Ti₂PtAuBN (P-3m1) by r2SCAN → net moment 0.00 μB/atom
CsLa2AgTe4 (P21/c) by r2SCAN+rVV10 → net moment 0.00 μB/atom
ScZr₃C₃N (P4/mmm) by r2SCAN → net moment 0.00 μB/atom
Y₅Ru₃ (P4/mmm) by r2SCAN → net moment 0.00 μB/atom
Cs₂Ag₂TiTe₄ (P4₂/mcm) by r2SCAN+rVV10 → net moment 0.00 μB/atom
W₅Ge₃ (I-4m2) by r2SCAN → net moment 0.00 μB/atom
BaSiF₆ (R-3m) by r2SCAN → net moment 0.00 μB/atom
Ca16AuTi15O46(O2) (P1) by r2SCANh (remark: the magnetic order is undecided) → net moment 0.01 μB/atom
Li₆TaSb₁₇O₄₈ (C2) by HSE06 → net moment 0.00 μB/atom
LuIn₃O₆ (R-3) by r2SCAN → net moment 0.00 μB/atom
ordered Sr₀.₅Ca₀.₅O₂ (P2₁/c) by HSEsol → net moment 0.00 μB/atom
Y₂PtSb₂ (R3m) by r2SCAN → net moment 0.00 μB/atom
WP₈O₁₂ (R-3m) by r2SCAN → net moment 0.00 μB/atom
Zn₈Te₂Se₅S (P3m1) by r2SCAN → net moment 0.00 μB/atom
NiAl₃V₄O₁₆ (P1) by r2SCAN+U (remark: the magnetic order is undecided) → net moment 0.01 μB/atom
ScTa₂C₃ (Immm) by r2SCAN → net moment 0.00 μB/atom
rhombohedral BiFeO₃ by r2SCAN+U → net moment 0.00 μB/atom; vs experiment: BiFeO3 (perovskite): saturation moment per atom = 0.01 μB (in a saturating field, 5 K, weak ferromagnetism of canted antiferromagnet, epitaxial film, SQUID magnetometry)
ZrNbSe (P4/nmm) by r2SCAN+rVV10 → net moment 0.00 μB/atom
Zr₃₂N₄₃ (P-1) by r2SCAN (remark: the magnetic order is undecided) → net moment 0.01 μB/atom
ThHf₂N₃ (P-3m1) by r2SCAN → net moment 0.00 μB/atom
Co5As (P4/mmm) by r2SCAN → net moment 1.37 μB/atom
Zr₃NS₄ (R-3m) by r2SCAN → net moment 0.00 μB/atom
GdNbO₄ (C2/c) by r2SCAN → net moment 0.00 μB/atom
Ta₈W₇As₄ (I4/mmm) by r2SCAN → net moment 0.00 μB/atom
LaTaON₂ (Pna2₁) by r2SCAN → net moment 0.00 μB/atom
full-Heusler Co₂HfSi by r2SCAN → net moment 0.50 μB/atom
LaCuOS (P4/nmm) by r2SCAN → net moment 0.00 μB/atom
K₂Na₄(O₂)₃ (Pbca) by r2SCAN+rVV10 → net moment 0.00 μB/atom
ZrMoO₄ (I4₁/amd) by r2SCAN+U → net moment 0.33 μB/atom
ZnBe₄Se₅ (I-4) by r2SCAN → net moment 0.00 μB/atom
LaRh₂Al₃ (P6/mmm) by r2SCAN (remark: the magnetic order is undecided) → net moment 0.09 μB/atom
Mo₂Co₃Si (P6₃/mmc) by r2SCAN (remark: the magnetic order is undecided) → net moment 0.11 μB/atom